| compound | space group | method | magnetic moment [μB per atom] |
|---|---|---|---|
| Cs3Hg2F9 | P-3m1 | r2SCAN | 0.0 |
| Tl5AmS4 | C2/m | r2SCAN+rVV10 | 0.6 |
| cubic Zn<sub>3</sub>Li<sub>4</sub>RbF<sub>12</sub> | Im-3, No. 204 | r2SCAN | 0.1 |
| K3YNp2Te6 | C2/m | r2SCAN+rVV10 | 0.0 |